Computed values

| crystal | system | functional | remark | result |
|---|---|---|---|---|
| bare TiN(100) | reaction Mo(CO)6 → Mo(CO)5* + CO* at a full inhibitor layer of ethanethiol (bound by EtSH → C2H5S* + ½ H2; 5.0 per nm²), 1.78 nm² cell | rev-vdW-DF2//r2SCAN+rVV10 | not checked against measurements; its electronic state is in doubt | activation barrier from the adsorbed state 2.34 eV |
| pristine Ru(0001) | reaction [C3H5O]* + HfCl4 → Cl* + [C3H5O]HfCl3* at a full inhibitor layer of acetone (bound by acetone → C3H5O* + ½ H2; 4.4 per nm²), surface cell area 1.57 nm², p = 10 Pa | transition-state theory on optB88-vdW//r2SCAN+rVV10 | not checked against measurements; from a constrained structure, not a true saddle; the product can fall back, so it assumes a further step that takes 1 s; the top may be a constrained point on the way into the layer; with estimated vibrations | common logarithm of the net per-site reaction rate in s⁻¹ at 150 °C, competition from other reactions ignored -1.0; common logarithm of the net per-site reaction rate in s⁻¹ at 250 °C, competition from other reactions ignored -3.3; common logarithm of the net per-site reaction rate in s⁻¹ at 350 °C, competition from other reactions ignored -4.9 |
| pristine W(110) | reaction Hf(MeCp)2Me2 → C14H19Hf* + H* (by C-H scission; Hf(MeCp)2Me2 = dimethylbis(methylcyclopentadienyl)hafnium) at a full inhibitor layer of acetic acid (bound by AcOH → C2H3O2* + ½ H2; 7.4 per nm²), less one molecule per cell,, surface cell area 1.48 nm², p = 10 Pa | transition-state theory on rev-vdW-DF2//r2SCAN+rVV10 | not checked against measurements; with estimated vibrations | log10 of the reaction probability per impingement at T = 250 °C -26.8 |
| a-HfO$_{2}$ with a surface OH coverage of 6.7 per nm² | reaction O-H* + HfCl4 → O-HfCl3* + HCl at a full inhibitor layer of phenylphosphonic acid (bound by PhPO3H2 + OH* → PC6H5O3* + H* + H2O; 3.3 per nm²), less one molecule per cell,, surface cell area 1.19 nm², p = 10 Pa | transition-state theory on HSE06-D3(BJ)//r2SCAN+rVV10 | not checked against measurements; from a constrained structure, not a true saddle; one patch of a glass that a learned potential made; the true top may be higher; with estimated vibrations | base-10 logarithm of the unimolecular rate constant from the adsorbed state in s⁻¹ at 250 °C 0.9 |
| disordered RuO2 layer on Ru(0001), with 3.8 OH per nm² (a model of ruthenium's native oxide), carrying the product of O-H* + MoOF4 → O-MoOF3* + HF | reaction MoOF3* + H2 → MoHOF2* + HF, surface cell area 1.57 nm² | rev-vdW-DF2//r2SCAN+rVV10 | not checked against measurements; its electronic state is in doubt; one patch of a glass that a learned potential made | activation barrier from the adsorbed state 1.53 eV; transition-state energy relative to the separated reactants 1.45 eV; reaction energy to the adsorbed products, relative to the separated reactants 0.90 eV; ΔE$_{rxn}$ (separated reactants → separated products) 1.11 eV; gaseous product desorption energy 0.21 eV |
| Cu$_{2}$O(100) with 5.6 bridging OH per nm² (a model of copper's native oxide), carrying the product of O-H* + MoOCl$_{4}$ → O-MoOCl$_{3}$* + HCl | reaction MoOCl3* + H2 → MoHCl3(OH)*, surface cell area 1.43 nm², p = 10 Pa | transition-state theory on HSE06-D3(BJ)//r2SCAN+rVV10 | not checked against measurements; its electronic state is in doubt; the precursor's own reaction is doubtful; the product can fall back, so it assumes a further step that takes 1 s; with estimated vibrations | common logarithm of the net per-site reaction rate in s⁻¹ at 150 °C, competition from other reactions ignored -20.2; common logarithm of the net per-site reaction rate in s⁻¹ at 250 °C, competition from other reactions ignored -18.6; common logarithm of the net per-site reaction rate in s⁻¹ at 350 °C, competition from other reactions ignored -17.5; common logarithm of the net per-site reaction rate in s⁻¹ at 450 °C, competition from other reactions ignored -16.7 |
| amorphous MoO3 with 4.1 OH per nm² (a model of molybdenum's native oxide) | reaction C4H12NOSi* + H2O → C4H13NOSi + OH* at a full inhibitor layer of bis(dimethylamino)dimethylsilane (bound by SiMe2(NMe2)2 + H* → SiC4H12N* + C2H7N; 2.0 per nm²), 1.46 nm² cell, gas at 10 Pa | transition-state theory on r2SCAN+rVV10 | this method missed its lab check on layers' densities and losses; from a constrained structure, not a true saddle; one patch of a glass that a learned potential made; with estimated vibrations | common logarithm of the net per-site reaction rate in s⁻¹ at 150 °C, competition from other reactions ignored -6.1; common logarithm of the net per-site reaction rate in s⁻¹ at 250 °C, competition from other reactions ignored -4.3; common logarithm of the net per-site reaction rate in s⁻¹ at 350 °C, competition from other reactions ignored -3.1; common logarithm of the net per-site reaction rate in s⁻¹ at 450 °C, competition from other reactions ignored -2.2 |
| N-MoOCl$_{3}$* on AlN(0001) (surface Al terminated by 75% NH$_{2}$ and 25% NH$_{3}$), formed by reaction of MoOCl$_{4}$ with N-H* and elimination of HCl | H2 adsorbed, surface cell area 1.00 nm² | rev-vdW-DF2//r2SCAN+rVV10 | not checked against measurements; the polar slab has an unscreened field; the precursor's own reaction is doubtful | adsorption energy of the intact molecule, negative when bound -0.11 eV |
| hydroxylated m-ZrO$_{2}$($\bar{1}$11) with 4.5 bridging OH/nm² | reaction [C2H5O]* + MoCl5 → Cl* + [C2H5O]MoCl4 at a full inhibitor layer of ethanol (bound by EtOH + OH* → C2H5O* + H2O; 4.5 per nm²), surface cell area 1.33 nm², p = 10 Pa | transition-state theory on rev-vdW-DF2//r2SCAN+rVV10 | not checked against measurements; from a constrained structure, not a true saddle; in the adsorbed product the ligand only bridges to the surface; the top may be a constrained point on the way into the layer; with estimated vibrations | log10(k$_{rev}$/s⁻¹) at 400 °C 2.3 |
| Si0.5Ge0.5(100), with OH on each dimer's Si and H on its Ge, on alternate sides of the row | MoCl5 adsorbed on a full inhibitor layer of (dimethylamino)trimethylsilane (bound by SiMe3(NMe2) + H* → SiC3H9* + C2H7N; 3.3 per nm²), less one molecule per cell,, 1.22 nm² cell | rev-vdW-DF2//r2SCAN+rVV10 | not checked against measurements; an electron may have moved between the precursor and the surface; one random arrangement of the alloy | adsorption energy of the intact molecule, negative when bound -1.00 eV |
| pristine Cu(111) | tetrakis(dimethylamido)hafnium adsorbed on a full inhibitor layer of isopropanol (bound by iPrOH → C3H7O* + ½ H2; 3.4 per nm²), less one molecule per cell,, surface cell area 1.48 nm², p = 10 Pa | transition-state theory on rev-vdW-DF2//r2SCAN+rVV10 | not checked against measurements; with estimated vibrations | lg θ$_{eq}$ for molecular adsorption at 250 °C, with no reactions considered -8.7 |
| bare cubic TaN(100), distorted | bis(dimethylamino)dimethylsilane adsorbed, 1.54 nm² cell | transition-state theory on r2SCAN+rVV10 | not checked against measurements; a structure isn't fully relaxed; the ideal slab's distortion is peculiar to this cell | E$_{a}$(molecular desorption, 250 °C) in the Arrhenius rate law 2.42 eV; log10 of the prefactor of molecular desorption in s⁻¹ at 250 °C 22.1; log10 of the molecular desorption rate constant in s⁻¹ at 150 °C -6.8; log10 of the molecular desorption rate constant in s⁻¹ at 250 °C -1.2; log10 of the molecular desorption rate constant in s⁻¹ at 350 °C 2.5; log10 of the molecular desorption rate constant in s⁻¹ at 450 °C 5.2 |
| amorphous WO$_{3}$ surface bearing 4.1 OH groups per square nanometer, a model of the native oxide on W metal | H2 adsorbed on a full inhibitor layer of 3-hexyne (bound by hexyne + H* → C6H11*; 2.7 per nm²), surface cell area 1.46 nm² | r2SCAN+rVV10 | one patch of a glass that a learned potential made | adsorption-induced dipole moment per cell, positive if its positive end points away from the surface -0.02 e Å; vibrational zero-point term in the adsorption energy 0.07 eV; harmonic adsorption entropy at 250 °C and 1 bar -84 J/(mol K) |
| pristine Co(0001) | reaction MoCl5 → MoCl5* (between the inhibitors) at a full inhibitor layer of butanal (bound by butanal → C4H7O* + ½ H2; 6.1 per nm²), less one molecule per cell,, surface cell area 1.47 nm² | rev-vdW-DF2//r2SCAN+rVV10 | not checked against measurements; the inhibitors move aside, over an unknown barrier; the reference layer relaxed to a lower form; the top may be a constrained point on the way into the layer | transition-state energy relative to the separated reactants -0.50 eV |
| amorphous Al2O3 with 7.2 F per nm² | reaction F* + Hf(MeCp)2Me(OMe) → Me* + Hf(MeCp)2F(OMe) (Hf(MeCp)2Me(OMe) = methoxo(methyl)bis(methylcyclopentadienyl)hafnium), 2.22 nm² cell | rev-vdW-DF2//r2SCAN+rVV10 | not checked against measurements; one patch of a glass that a learned potential made; the slab has a lower form | reaction energy to the adsorbed products, relative to the separated reactants -1.08 eV |
| hydroxylated w-ZnO(0001) with 5.6 bridging OH nm⁻² | HfCl4 adsorbed on a full inhibitor layer of butanethiol (bound by BuSH + OH* → C4H9S* + H2O; 5.5 per nm²), surface cell area 1.44 nm², p = 10 Pa | transition-state theory on r2SCAN+rVV10 | not checked against measurements; the polar slab has an unscreened field; with estimated vibrations | lg θ$_{eq}$ for molecular adsorption at 250 °C, with no reactions considered -10.2 |